Simulation summary

MgCdCr₄Se₈ (F4̄3m) by r²SCAN0 (remark: doubtful: it includes the strain energy of another functional's geometry) => energy of mixing from CdCr2Se4 and MgCr2Se4 in the Fd-3m structure 0.347 meV/atom